| Formula | Space group | Case | Theory | Remark | Result | experiment |
|---|---|---|---|---|---|---|
| gallium aluminum phosphide Ga$_2$AlP$_3$ | #21 | - | PBEsol | - | formation energy -0.46 eV/atom | - |
| hexagonal MnCoGe | P63/mmc | +2.4% biaxial strain in the (10-10) plane | PET-OMat-S (machine-learned potential) | without LO-TO splitting | highest phonon wavenumber at q = 0 (without LO–TO splitting) 283 1/cm | - |
| CaFe2O4-type SrIn$_2$O$_4$ | - | +1.6% biaxial strain in the (001) plane | HSE06 | - | calculated band gap E$_g$ 3.30 eV | unstrained SrIn2O4 (tunnel structure, Pnma): band gap = 3.6 eV |
| intermetallic SrCa$_3$Rh$_6$Mg$_2$ | #160 | - | PET-OMat-S (machine-learned potential) | - | mean atomic volume 19.4 Å³/atom | - |
| Nb2RuAg | P4/mmm | on the lattice of Nb2RuNi | PBEsol | - | minimum optical phonon frequency ω$_{min}$ at the Γ point (imaginary modes negative) 168.2 1/cm | - |
| Sn$_2$Ge$_3$C | #156 | +2.4% biaxial strain in the (10-10) plane | MS0 | - | DOS within ~0.2 eV of E$_F$ 0.102 states/eV per atom | - |
| indium gallium telluride InGaTe$_2$ | #123 | at 1.5 GPa | HSE06 | - | calculated band gap E$_g$ 0.00 eV | - |
| calcium zinc gallium silicide CaZn$_2$GaSi | #119 | - | HSE06 | - | mean atomic volume 18.7 Å³/atom | - |